Q: What does DFT (PBEsol) give for InSbTeO6 in P312?
A: The enthalpy of formation is -1.18 eV per atom.

Q: What does PET-OMAD-S (machine-learned potential) give for GaAl5P3As3 in P3m1?
A: The enthalpy of formation is -0.47 eV per atom.

Task: estimate the hybrid DFT (HSE06) result for Pb6S5 in C2/m.
Answer: enthalpy of formation -0.42 eV per atom

Task: estimate the DFT (LDA) result for TaSbO5 in P4/nmm (remark: doubtful: it includes the strain energy of another functional's geometry).
Answer: enthalpy of formation -2.27 eV per atom